DFT results

* orthorhombic MgSiN2, Si-on-N antisite defect, site at 0.11 0.16 0.42, multiplicity 4, Wyckoff letter a: DFT-HSE06 (remark: further charges may be stable) (−/0) level relative to the valence band maximum 2.83 eV, (−/0) level's depth below the conduction band minimum 2.70 eV
* Ba2Si5N8 [Pmn21], interstitial Si, in the growth that favours it most: r2SCAN with HSE06 band edges (remark: further charges may be stable) formation energy in the +4 charge state with the Fermi level at the valence band maximum -1.87 eV, formation energy in the +3 charge state with the Fermi level at the valence band maximum -0.02 eV, formation energy in the +2 charge state with the Fermi level at the valence band maximum 1.02 eV, formation energy in the +1 charge state with the Fermi level at the valence band maximum 3.86 eV, formation energy in the 0 charge state with the Fermi level at the valence band maximum 6.87 eV
* YBaKSi2O7 [No. 14], Sr incorporated on the K sublattice, optimal growth conditions for forming the defect: r2SCAN with HSE06 band edges (remark: further charges may be stable) formation energy in the +1 charge state with the Fermi level at the valence band maximum -3.90 eV
* rocksaline MoMgN2, N-on-Mo antisite defect: r2SCAN with HSE06 band edges (−/0) level relative to the valence band maximum 0.06 eV, (−/0) level's depth below the conduction band minimum 1.18 eV, (2−/−) level relative to the valence band maximum 0.95 eV, (2−/−) level's depth below the conduction band minimum 0.30 eV
* Ge0.625Sn0.375Se [Pnma], random alloy: DFT-HSE06 computed E_g^SOC 1.29 eV, computed smallest direct gap 1.48 eV, computed bowing constant of the band gap 0.17 eV
* Ba6SrZrB6O18 [No. 148], Li incorporated on the Sr sublattice, optimal growth conditions for forming the defect: r2SCAN with HSE06 band edges (remark: further charges may be stable) defect formation enthalpy with the Fermi energy at midgap 0.66 eV
* monoclinic ZrO2 [No. 14], Na at an interstitial site: r2SCAN with HSE06 band edges (remark: further charges may be stable) free-to-bound emission linewidth at room temperature (hole capture in charge state 0) 0.58 eV
* (001)-oriented Zn8Ca3 surface [No. 71], top layer Ca, then Zn: DFT-r2SCAN work function φ 2.7 eV
* NaLi2CuBr4 [I-42m], Mg on Li's site, in equilibrium with the phases into which the crystal would decompose: r2SCAN+rVV10 with HSE06 band edges defect formation enthalpy with the Fermi energy at midgap 1.95 eV
* 4H-SiC, O incorporated on the C sublattice complexed with O incorporated on the C sublattice: DFT-r2SCAN (remark: O_C–O_C(+4) may not be converged) (2+/4+) level relative to the valence band maximum 0.26 eV
* melilite-type ZnBa2Ge2O7, N incorporated on the O sublattice, Wyckoff position 2c at (0, 0.5, 0.84): r2SCAN with HSE06 band edges full width at half maximum of the emission band at room temperature for electron capture at charge 0 0.65 eV
* ZrBaO3 [No. 140], neutral O vacancy, 4a position, fractional coordinates 0, 0, 0.25, oxygen-rich environment: DFT-r2SCAN unrelaxed defect formation energy 7.05 eV, total magnetic moment change ΔM 0.0 μ_B